Simulation summary

Ba3Ti4Nb4O21 in C2/c; r²SCAN shifted to the HSE06 gap; refractive index at 589 nm for light polarized along b 2.30; 589 nm refractive index for polarization 28° off the c-axis 2.31; refractive index n at 28° from [100] (λ = 589 nm) 2.32